DFT results

MgV2O4 (I41/a), Mg 2p3/2 core level / HSE / EB referred to the valence-band maximum (VBM): 48.58 eV
CaTiF6 (Fm-3m), inner-shell 2p3/2 electrons of Ti atoms / HSE / EB referred to the valence-band maximum (VBM): 455.98 eV
Ag3SbBr2F6 (C2/m), inner-shell 3d5/2 electrons of Ag atoms / HSE / EB referred to the valence-band maximum (VBM): 364.85 eV
α-Sr2VO4 (I4/mmm), inner-shell 2p3/2 electrons of V atoms / r2SCAN+U / EB referred to the valence-band maximum (VBM): 515.97 eV